formula & symmetry & method & calculated energy gap [eV] & experiment \\
\hline
copper magnesium tin sulfide (Cu2MgSn3S8) & R-3m & HSE06 hybrid DFT & 1.44 & Cu2MgSn3S8 (cubic, Fd-3m): band gap = 1.65 eV (powder) \\